AlGaAs2O8 (I-4m2) by PBEsol+D3 => formation energy -1.6 eV per atom
La2InGe (P4/mmm) by WC => formation energy -0.6 eV per atom
LiTiPtIn (F-43m) by DFT (r2SCAN) => formation energy -0.8 eV per atom
As2Sb2S3Se3 (R3m) by PET-OMAD-S+D3(BJ) (machine-learned potential) => formation energy -0.2 eV per atom
LaPt2Al (R-3m) by mBEEF => formation energy -1.3 eV per atom
SrTiNiAs2 (I-4m2) by r2SCAN+rVV10 => formation energy -1.0 eV per atom
Sr3SeO6 (R-3) by DFT-PBEsol => formation energy -2.2 eV per atom
Na3LiCu4S4 (C2/m) by DFT-PBEsol => formation energy -0.7 eV per atom
LiMgPtSb (F-43m) by r2SCAN+SOC => formation energy -0.6 eV per atom
Cs3Rb5Te4 (Pm) by PET-OMAD-S (machine-learned potential) => formation energy -1.0 eV per atom
In5Al2Sb3As4 (R3m) by OFR2 (remark: doubtful: it includes the strain energy of another functional's geometry) => formation energy -0.3 eV per atom
Ag5Pd (P-62m) by SG4 => formation energy 0.0 eV per atom